First-principles data

Compound & Space group & System & Theory & Remark & Result \\
\hline
ordered In$_{0.5}$Al$_{1.5}$NP & No. 156 & (11$\bar{2}$0) face, film 8.8 angstroms in thickness & PBEsol & - & mean nearest-neighbour distance 2.044 Å; separation of the film's two opposite outermost atomic planes 8.429 Å; minimum nearest-neighbour distance 1.812 Å \\
HfTi$_{2}$B$_{4}$ & No. 71 & Nb$_\text{Ti}$, 1 in every 10 substituted & PBEsol & - & energy of substitution 0.0 eV \\
Cu$_{2}$SiO$_{3}$ & No. 36 & - & GAM & - & mean clamped-ion dielectric constant 3.839; mean long-wavelength refractive index 1.959 \\
LaZnC & No. 12 & Ga$_\text{Zn}$, 1 in every 8 substituted & HSE06 & - & DOS near E$_{F}$ (about ±0.4 eV) 0.523 states/eV per atom \\
Mg3N2 & P63/mmc & (10-10) surface, 12.0 Å film & vdW-DF-cx & doubtful: it includes the strain energy of another functional's geometry & surface formation energy 1.5 J/m² \\
Mo2BC & Cmcm & (001) surface, 9.1 Å film & r2SCAN & - & mean nearest-neighbour distance 1.992 Å; separation of the film's two opposite outermost atomic planes 7.952 Å; minimum nearest-neighbour distance 1.758 Å \\
Hf$_{3}$Cu$_{2}$Zn$_{3}$ & No. 189 & - & PBEsol & - & DOS near E$_{F}$ (about ±0.4 eV) 0.794 states/eV per atom \\
VRh$_{2}$Ga & No. 139 & - & r2SCAN+D3(BJ)-ATM & - & heat of formation -0.6 eV per atom \\
ZnIn$_{5}$As$_{5}$Sb & No. 42 & far configuration & r2SCAN & doubtful: the reference from which the result counts may be unsound & pair interaction energy (negative = attractive) -0.060 eV \\
Nb4NiAs & P4/mcc & Zr substituting for Nb, 1 in 16 & r2SCAN & - & a 6.247 Å; lattice parameter c 5.066 Å; avg. dopant–NN distance (5 neighbors) 2.732 Å; change in cell volume per atom 1.003 % \\
In$_{6}$GaBi & No. 123 & - & PBEsol & - & heat of formation 0.0 eV per atom \\
Zr$_{6}$VSb$_{2}$ & No. 157 & - & PBEsol+DMFT & - & largest persistent d-electron local moment in the paramagnet 0.283 μB; instantaneous d-shell moment (maximum over sites) 1.926 μB \\